the reaction Ir(cod)(Cp)* → Ir(cyclo[CCH2CH2CHCHCH2CH2CH])(Cp)* + H* on Ir(211), cod: 1,5-cyclooctadiene / harmonic transition-state theory on rev-vdW-DF2 (remark: this method missed its lab check on barriers) / decadic logarithm of the forward rate coefficient in s⁻¹ at 200 °C 9.8 / decadic logarithm of the forward rate coefficient in s⁻¹ at 300 °C 10.3 / decadic logarithm of the forward rate coefficient in s⁻¹ at 400 °C 10.6 / log10 k$_b$ (s⁻¹ per site, unit coverages) at 300 °C -18.1 / log₁₀ of the surface reaction probability per collision from the gas phase at 300 °C 0.0
gas-phase reaction Sn(OtBu)2 → Sn(OtBu) + OtBu / PBE0-D3(BJ) / initial-state Sn-O bond length for the ligand that is lost 1.991 Å / total Mayer-Wiberg bond order to the leaving ligand 0.81 / relaxed force constant of the breaking bond 266 N/m / QTAIM charge of the leaving ligand in the reactant -0.66 e / electronic dissociation energy to unrelaxed fragments 353 kJ/mol
BN(C(CH3)(NCH3))(CH3) adsorbed on Ru(0001) / rev-vdW-DF2 / net atoms-in-molecules (AIM) charge of the adsorbate 0.06 e / ΔΦ$_{ads}$ at an area of 1.02 nm² per adsorbate -1.71 eV / maximum harmonic vibrational wavenumber of the adsorbate 3068 cm⁻¹
*NbF5 + *SiI3 → *NbF4 + *SiFI3 on Si-terminated NbSi2(10-12) / optB88-vdW//rev-vdW-DF2 (remark: this method puts whole depositions too far uphill) / ΔE$_{rxn}$ (species adsorbed separately) 0.15 eV